Simulation summary

1. Al3Ti2, (100)-cut slab, around 8 Å thick, {110} surface in the parent cubic setting, substitutional Mg on the outermost Al sites: r2SCAN meta-GGA vacuum work function 3.41 eV
2. GaNiPtRh (110) (F-43m), 6.3 Å thick layer: r2SCAN meta-GGA vacuum work function 4.84 eV
3. Mo5Ta2 (10-11) (R-3m), 11.4 Å thick layer: HSE12s vacuum work function 3.86 eV
4. Nb2PtGa3 (P63/mmc), (10-10) surface, 4.5 Å film: r2SCAN meta-GGA vacuum work function 4.19 eV
5. Ru2Ta (001) (I4_1/amd), 6.0 Å thick layer: r2SCAN meta-GGA vacuum work function 4.94 eV
6. Rh (R-3m), (0001) surface, 19.6 Å film: rMS-RPBEl vacuum work function 4.91 eV; vs experiment: Rh (fcc, Fm-3m): work function = 4.98 eV (298 K)
7. BaAl2Ge2 (I4/mmm), (101) surface, 12.1 Å film: r2SCAN meta-GGA vacuum work function 4.15 eV
8. Pd8Ta (100) (I4/mmm), 8.2 Å thick layer: BLYP vacuum work function 4.34 eV